Computed values

1. gaseous CoF(NH2), name: amidofluorocobalt: ωB97X-D3(BJ) distance between Co and F 1.775 Å, distance between Co and N 1.801 Å, angle F-Co-N 171 degrees
2. gaseous CoF(NH2)⁻, triplet, anion of: amidofluorocobalt: ωB97X-D3(BJ) distance between Co and F 1.834 Å, distance between Co and N 1.878 Å, angle F-Co-N 175 degrees